Calculated properties

Task: estimate the HSE result for the (110) surface of ScPt2In in Fm-3m (9.2 Å film).
Answer: calculated band-gap energy 0.00 eV